Calculated properties

According to DFT (r2SCAN), Zr4N3 [C2/m] has a CIELAB lightness L* of 82, an a* value of -1, a b* of 1 and a C*ab of 2. According to DFT (r2SCAN), Zn2ScO2(PO4) [C2/c] has an electron occupation of the 2p subshell per oxygen atom of 5.1 and a mean energy of the filled oxygen 2p states measured from the valence band edge of -3.03 eV. At the DFT (r2SCAN) level, Ti2Nb5Mo [I4/mmm] shows a nearest-neighbour bond length d(Nb–Mo) of 2.79 Å, a Nb–Nb nearest-neighbor distance of 2.79 Å and a nearest-neighbour bond length d(Ti–Nb) of 2.87 Å. At the DFT (r2SCAN) level, Y2CoRuSi2 [P-4m2] shows an elastic modulus c11 of 225 GPa, an elastic modulus c12 of 73.8 GPa, an elastic modulus c13 of 68.9 GPa, an elastic modulus c33 of 136 GPa, an elastic modulus c44 of 61.1 GPa and an elastic modulus c66 of 116 GPa. At the DFT (r2SCAN) level, Mg2ZrIn [P4/mmm] shows a worst-axis resistivity scaling figure of merit ρ0 × λ of 18.5 ×10⁻¹⁶ Ω m². At the hybrid DFT (HSE06) level, SrErCuTe3 [Cmcm] (remark: 4f levels left out) shows a theoretical minimum direct band gap of 1.49 eV, a theoretical band gap including spin-orbit coupling of 0.99 eV and a theoretical direct band gap with SOC of 1.30 eV. At the r²SCAN+rVV10 level, CaPaCl6 [C2/m] shows a mean Ca Bader volume of 13.3 Å³, a mean Pa Bader volume of 19.6 Å³ and a mean Cl Bader volume of 33.6 Å³. At the DFT (r2SCAN) level, Sc4RuInGa2 [R-3m] shows an unscreened intraband plasma energy of 3.13 eV, a lowest plasmon frequency of 13.73 eV, a solar absorptivity of the opaque material of 45 %, a luminous transmittance of a 10 nm thick film of 25 %, a width of the energy range where the principal components of Re ε differ in sign of 0.00 eV and an absorptive part ε2 of the interband dielectric function averaged from 800 to 2500 nm of 36. At the r²SCAN+rVV10 level, Cu2GeTe2 [C2/c] shows an ε2^inter(0.5 eV) of 0.10, an ε2^inter(0.75 eV) of 10, an ε2^inter(1 eV) of 22, an ε2^inter(1.25 eV) of 28, an ε2^inter(1.5 eV) of 28 and an ε2^inter(2 eV) of 18. According to r²SCAN+rVV10, TlSrSeCl [R3m] has a selenium electric field gradient (Vzz) of 0.44 ×10²¹ V/m², an EFG asymmetry parameter η at the Se site of 0.00, a chlorine electric field gradient (Vzz) of -1.08 ×10²¹ V/m², an EFG asymmetry parameter η at the Cl site of 0.00, a Cl quadrupolar coupling constant CQ (absolute value) of 2.14 MHz and a frequency of the uppermost Cl NQR line of 1.07 MHz. According to DFT (r2SCAN), Ca3Au8Sb [R3m] has an average Ca Bader charge of 1.45 e, an average Au Bader charge of -0.51 e and an average Sb Bader charge of -0.25 e. At the DFT (r2SCAN) level, Rh2CdIn [Fm-3m] shows an ε2^inter(0.5 eV) of 14, an ε2^inter(0.75 eV) of 17, an ε2^inter(1 eV) of 19, an ε2^inter(1.25 eV) of 22, an ε2^inter(1.5 eV) of 21 and an ε2^inter(2 eV) of 19. According to r²SCAN+rVV10 shifted to the HSE06 gap, TiCl4·5H2O [C2/c] has an energy at which direct absorption first reaches 1 per micrometre of 3.90 eV, a theoretical absorption onset relative to the band gap of 0.09 eV, an energy at which direct absorption first reaches 10 per micrometre of 4.02 eV, a direct absorption coefficient at 589 nm of 0.00 per μm and an ideal PCE at 0.5 μm absorber thickness (direct transitions only) of 0.1 %. According to DFT (r2SCAN), SrRh2Ge2 [I4/mmm] has an absorptive part ε2 of the interband dielectric function averaged from 800 to 2500 nm of 19. According to DFT (r2SCAN), Cu2PtO5 [C2/c] has an elastic modulus c46 of 1.3 GPa. According to DFT (r2SCAN), MgTi4AlN2 [P-6m2] has a worst-axis resistivity scaling figure of merit ρ0 × λ of 51.5 ×10⁻¹⁶ Ω m². According to DFT (r2SCAN), La3Ag8Zn3 [C2/m] has an electron occupation of the 5d subshell per lanthanum atom of 2.5, an occupied La 5d band center relative to the Fermi level of -2.20 eV, an electron occupation of the 4f subshell per lanthanum atom of 0.2, an occupied La 4f band center relative to the Fermi level of -1.88 eV, an electron occupation of the 4d subshell per silver atom of 9.8 and an occupied Ag 4d band center relative to the Fermi level of -5.09 eV. At the r²SCAN+rVV10 level, Rb2HgTe [Fm-3m] shows an electron effective mass m* of 0.40 m_0. At the DFT (r2SCAN) level, Pd4Al [P213] shows a nearest-neighbour bond length d(Pd–Al) of 2.50 Å. According to DFT (r2SCAN), HfNbGa6 [P4/mmm] has a CIELAB lightness L* of 78, an a* value of -1, a b* of -5 and a C*ab of 5. According to DFT (r2SCAN), ErPt2Sn [P63/mmc] has an elastic modulus c11 of 239 GPa, an elastic modulus c12 of 134 GPa, an elastic modulus c13 of 96.1 GPa, an elastic modulus c33 of 204 GPa and an elastic modulus c44 of 52.9 GPa. At the r²SCAN+rVV10 shifted to the HSE06 gap level, KLiPu2Cl8 [P2/m] shows a 589 nm refractive index along an indicatrix axis inclined at 37° to a of 1.65, a refractive index along the b axis at 589 nm of 1.72 and a n at 589 nm along the indicatrix axis 40° from the crystallographic c axis of 1.73. According to DFT (r2SCAN), Y2Rh3PtGa4 [P-4m2] has an average Y Bader charge of 1.83 e, an average Rh Bader charge of -1.14 e, an average Pt Bader charge of -1.21 e and an average Ga Bader charge of 0.24 e. At the DFT (r2SCAN) level, PtAlIrO6 [P-31c] shows an intraband plasma frequency of 1.70 eV, an rms band velocity at the Fermi level of 1.78 ×10⁵ m/s, a resistivity–mean free path product (ρλ) of 33.2 ×10⁻¹⁶ Ω m², an ωp,min of 1.40 eV, a maximum plasma frequency of 2.17 eV and a resistivity–mean free path product along the best axis of 21.4 ×10⁻¹⁶ Ω m².